Benchmark for LiFe5O8 (P4332)

### Density
| source | value | notes |
|---|---|---|
| r²SCAN | 4.81 g/cm³ | calculated |
| r2SCAN+U | 4.74 g/cm³ | calculated |
| lab | 4.752 g/cm³ | inverse spinel |